Computed values

BCl3* dissociation to BCl2* + Cl* on B/Mo(321) with 23.4 B atoms/nm², A = 1.11 nm² | optB88-vdW//rev-vdW-DF2 (remark: not checked against measurements; the surface itself rearranges; the layer rearranges into a lower form than its reference; an adsorbed state may be short-lived; the layer has a lower arrangement that the search missed) | reaction energy (each species adsorbed separately) -0.53 eV
bare Ru(0001), reaction MeSH → CH3S* + H* (by C-H scission; MeSH = methanethiol), 1.01 nm² cell | r²SCAN+rVV10 (remark: not checked against measurements) | reaction energy (from the separated reactants to the adsorbed products, with the surface annealed) -2.11 eV